At the r²SCAN level, IrPTe (P213) shows a net magnetization of 0.00 Bohr magnetons per atom.
According to r2SCAN+rVV10, Ca₃As₂ (P3̄m1, no. 164) has a net magnetization of 0.00 Bohr magnetons per atom.
At the r2SCAN+D4 level, ZnGeTe₂ (Pnma, no. 62) shows a net magnetization of 0.00 Bohr magnetons per atom.
According to r²SCAN, LiCr3O8 (R3) (remark: the magnetic order is undecided) has a net magnetization of 0.25 Bohr magnetons per atom.
According to rev-vdW-DF2, CsMgI3 (I4/mcm) has a net magnetization of 0.00 Bohr magnetons per atom.
According to r²SCAN, TmPd₃H (P6₃/mmc, no. 194) (remark: 4f moments left out) has a net magnetization of 0.00 Bohr magnetons per atom.
At the r²SCAN level, sulvanite-type Cu3VTe4 (P-43m) shows a net magnetization of 0.00 Bohr magnetons per atom.
According to r²SCAN, Hf₃CoCu₂Al₃ (P6̄2m, no. 189) has a net magnetization of 0.00 Bohr magnetons per atom.
According to HSE, CuMnTeI (I2₁2₁2₁, no. 24) has a net magnetization of 0.00 Bohr magnetons per atom.
According to r²SCAN, RbZr₂N₃ (P3̄m1, no. 164) has a net magnetization of 0.00 Bohr magnetons per atom.
According to GGA-PBE, CsLu2S2I3 (C2/m) has a net magnetization of 0.00 Bohr magnetons per atom.
At the r²SCAN level, K₆TcAs₃O (P6₃mc, no. 186) shows a net magnetization of 0.18 Bohr magnetons per atom.
At the r²SCAN level, LuScAg₂Si₂ (P6̄m2, no. 187) shows a net magnetization of 0.00 Bohr magnetons per atom.
According to r²SCAN, Li2MgF4 (P4122) has a net magnetization of 0.00 Bohr magnetons per atom.
According to GGA-PBE, Nb₂AlC MAX phase (P6₃/mmc, no. 194) has a net magnetization of 0.00 Bohr magnetons per atom.
At the r2SCAN+rVV10 level, MgNiS₂ (R3̄m, no. 166) shows a net magnetization of 0.00 Bohr magnetons per atom.